Computed values

* AgNi$_2$AsO$_6$ (R3, #146): HSE06 calculated direct gap E$_g$^dir 1.23 eV
* CuAuS$_4$ (P2$_1$/m, #11): HSE06 calculated direct gap E$_g$^dir 1.73 eV, calculated E$_{gap}$ with SO coupling 1.23 eV, calculated direct band gap with SOC 1.77 eV
* Ti$_3$SBr$_7$ (P3m1, #156): HSE06 calculated direct gap E$_g$^dir 2.15 eV
* weberite cadmium pyroantimonate: HSE06 calculated direct gap E$_g$^dir 2.53 eV, calculated E$_{gap}$ with SO coupling 2.53 eV, calculated direct band gap with SOC 2.53 eV
* Tl3CdMn2Cl9 (P-3m1): HSE06 calculated direct gap E$_g$^dir 4.27 eV, calculated E$_{gap}$ with SO coupling 4.24 eV
* C$_{14}$H$_{18}$I$_2$N$_2$P$_2$ (P2$_1$, #4): r²SCAN+rVV10 calculated direct gap E$_g$^dir 2.25 eV, calculated E$_{gap}$ with SO coupling 2.05 eV
* HgNpS2 (P-3m1): HSE06 calculated direct gap E$_g$^dir 1.31 eV
* W2MoS6 (P3m1): HSE06 calculated direct gap E$_g$^dir 1.88 eV, calculated E$_{gap}$ with SO coupling 1.35 eV, calculated direct band gap with SOC 1.65 eV